Calculated properties

- TaW3S4Se4 (space group No. 44), -0.8% (010) biaxial strain: r²SCAN+D3(BJ) DOS near EF (about ±0.4 eV) 0.274 states/eV per atom, ΔE vs. the undeformed cell 2.076 meV per atom, average in-plane stress (σxx + σyy)/2 (tensile > 0) -2.146 GPa
- C4N5S3 (space group No. 2): r²SCAN+D3(BJ)-ATM DOS near EF (about ±0.4 eV) 0.185 states/eV per atom
- Magnéli phase V8O15, +1.5% uniaxial deformation along [010]: r2SCAN meta-GGA DOS near EF (about ±0.4 eV) 0.400 states/eV per atom, spin polarization near the Fermi level 99.81 %, highest spin moment of any atom 1.213 μB, ΔE vs. the undeformed cell 1.986 meV per atom, tension-positive uniaxial stress 4.454 GPa
- LaFe3Ge2 (space group No. 194), FM ordering: DFT (PBEsol) DOS near EF (about ±0.4 eV) 0.843 states/eV per atom, spin polarization near the Fermi level -20.07 %, highest spin moment of any atom 2.427 μB
- BeHgPbSe4 (space group No. 40): r2SCAN meta-GGA DOS near EF (about ±0.4 eV) 0.328 states/eV per atom, configurational energy (I-4 ordering taken as zero) 42.99 meV per atom
- C4N5Se3 (space group No. 2), at a pressure of 4.5 GPa: r²SCAN+D4 DOS near EF (about ±0.4 eV) 0.149 states/eV per atom
- ZrTi7N4 (space group No. 38), +0.8% uniaxial deformation along [100]: r2SCAN meta-GGA DOS near EF (about ±0.4 eV) 0.479 states/eV per atom, ΔE vs. the undeformed cell 0.951 meV per atom, tension-positive uniaxial stress 3.053 GPa
- In5Ga2As2Sb5 (space group R3m), at 1 GPa: DFT (PBEsol) DOS near EF (about ±0.4 eV) 0.065 states/eV per atom
- Pd2Au8InSn (space group No. 2), -2.25% (001) biaxial strain: DFT (PBEsol) DOS near EF (about ±0.4 eV) 0.329 states/eV per atom, average in-plane stress (σxx + σyy)/2 (tensile > 0) -2.445 GPa
- TaSi2 (tantalum disilicide) (space group No. 62), in the MoSi2 lattice: r2SCAN meta-GGA DOS near EF (about ±0.4 eV) 0.403 states/eV per atom
- V15Fe (space group No. 65): DFT (PBEsol) DOS near EF (about ±0.4 eV) 1.417 states/eV per atom
- Nb2MoWSe8 (space group Pm): GFN1-xTB (tight binding) (remark: doubtful: it relaxed to a cell whose proportions differ from the given one's by over 8%) DOS near EF (about ±0.4 eV) 0.592 states/eV per atom
- VMnPt4Al2 (space group P4mm): DFT (PBEsol) DOS near EF (about ±0.4 eV) 0.687 states/eV per atom, highest spin moment of any atom 3.603 μB
- Ti2Al3Pt3 (space group No. 166): DFT (PBEsol) (remark: doubtful: the average over energy may be far from the value at the Fermi level itself, and can even change the other way) DOS near EF (about ±0.4 eV) 0.627 states/eV per atom
- Fe3In4 (space group No. 12), at a pressure of 4 GPa: r2SCAN meta-GGA DOS near EF (about ±0.4 eV) 0.570 states/eV per atom, highest spin moment of any atom 2.489 μB
- ErMoO4 (space group No. 141): r2SCAN meta-GGA (remark: doubtful) DOS near EF (about ±0.4 eV) 0.714 states/eV per atom, spin polarization near the Fermi level -88.03 %, highest spin moment of any atom 2.661 μB
- Hf2MnPt9 (space group No. 123): BEEF-vdW DOS near EF (about ±0.4 eV) 0.561 states/eV per atom, spin polarization near the Fermi level 15.09 %, highest spin moment of any atom 4.021 μB
- TiNbCo2Cu (space group No. 65): HISS DOS near EF (about ±0.4 eV) 0.473 states/eV per atom
- W2Ni2AgAu (space group No. 74): r2SCAN meta-GGA DOS near EF (about ±0.4 eV) 0.490 states/eV per atom
- Ni3Ag6In2 (space group No. 12): DFT (PBEsol) DOS near EF (about ±0.4 eV) 0.536 states/eV per atom, polycrystalline shear modulus in the Voigt-Reuss-Hill approximation 34.12 GPa, Young's modulus (Voigt–Reuss–Hill average) 94.24 GPa, ν (Hill average) 0.381, longitudinal acoustic velocity (polycrystalline average) 4.162 km s⁻¹, transverse elastic wave velocity in the polycrystal 1.825 km s⁻¹
- MnPd4Pt (space group No. 12), +2% (001) biaxial strain: HSE06 hybrid DFT DOS near EF (about ±0.4 eV) 0.583 states/eV per atom, spin polarization near the Fermi level -33.92 %, highest spin moment of any atom 4.496 μB
- Ca2GaTe4 (space group No. 11), in the Ba2GaTe4 lattice: GAM DOS near EF (about ±0.4 eV) 0.115 states/eV per atom
- AmP (americium phosphide) (space group No. 166): DFT-LDA (remark: not the ground state) DOS near EF (about ±0.4 eV) 2.128 states/eV per atom, highest spin moment of any atom 5.897 μB
- MnIrZn4 (space group No. 12): r2SCAN meta-GGA DOS near EF (about ±0.4 eV) 0.225 states/eV per atom, highest spin moment of any atom 3.996 μB
- Ta4MoFe3 (space group I4/mmm): DFT (PBEsol) DOS near EF (about ±0.4 eV) 0.766 states/eV per atom, spin polarization near the Fermi level 38.81 %, highest spin moment of any atom 1.071 μB
- AuSnSb (space group No. 215): DFT (PBEsol) (remark: doubtful) DOS near EF (about ±0.4 eV) 0.336 states/eV per atom
- Sc8AlInBi2N4 (space group No. 44), +3% (001) biaxial strain: r2SCAN meta-GGA DOS near EF (about ±0.4 eV) 0.478 states/eV per atom, ΔE vs. the undeformed cell 18.89 meV per atom, average in-plane stress (σxx + σyy)/2 (tensile > 0) 5.743 GPa
- MnPd9Au2 (space group No. 123): vdW-DF-cx DOS near EF (about ±0.4 eV) 1.093 states/eV per atom, spin polarization near the Fermi level 4.99 %, highest spin moment of any atom 3.999 μB
- Mg2GdAg (space group No. 139): vdW-DF2 DOS near EF (about ±0.4 eV) 1.821 states/eV per atom, highest spin moment of any atom 6.843 μB
- ScTi3Bi2P2 (space group No. 164), P3m1 ordered phase, 2% dissimilar pairs: AM05 (remark: doubtful: a label or description may not fit the structure that was computed) DOS near EF (about ±0.4 eV) 0.609 states/eV per atom
- WCoGe (space group No. 62), in the TiCoGe lattice: r2SCAN meta-GGA DOS near EF (about ±0.4 eV) 0.684 states/eV per atom
- UPt4B (space group No. 191), +0.5% (11-20) biaxial strain: PBEsol+SOC DOS near EF (about ±0.4 eV) 1.215 states/eV per atom, highest spin moment of any atom 1.759 μB, largest orbital moment magnitude on any atom 3.054 μB